a single Cu adatom on Re(0001) by transition-state theory on RPBE with r²SCAN+rVV10's prefactor (remark: the same calculation in r2SCAN+rVV10 missed its lab check on barriers; only a scale, as the barrier is under 3 kT) => hopping rate per path in the easiest direction at 400 °C 1.4e+11 s⁻¹
In_1 on monolayer MoSe2 by transition-state theory on PBEsol with r²SCAN+rVV10's prefactor (remark: the same calculation in r2SCAN+rVV10 missed its lab check on barriers; only a scale, as the barrier is under 3 kT) => hopping rate per path in the easiest direction at 250 °C 1.9e+11 s⁻¹, hopping rate per path in the easiest direction at 400 °C 3.2e+11 s⁻¹
lone W adatom on the Zn-alloyed Cu(100) surface, with Zn in 25% of top-layer sites by transition-state theory on r²SCAN+rVV10 (remark: not checked against measurements; the adatom is metastable, as it's lower once it enters or rearranges the surface; functionals disagree on its spin; the added element's arrangement is assumed) => hopping rate per path in the easiest direction at 25 °C 0.74 s⁻¹, hopping rate per path in the easiest direction at 100 °C 240 s⁻¹, hopping rate per path in the easiest direction at 250 °C 180000 s⁻¹, hopping rate per path in the easiest direction at 400 °C 7e+06 s⁻¹
a single Mn adatom on Au(100) by transition-state theory on r²SCAN+rVV10 (remark: this method missed its lab check on barriers) => hopping rate per path in the easiest direction at 25 °C 1.0 s⁻¹, hopping rate per path in the easiest direction at 100 °C 360 s⁻¹, hopping rate per path in the easiest direction at 250 °C 280000 s⁻¹, hopping rate per path in the easiest direction at 400 °C 1.1e+07 s⁻¹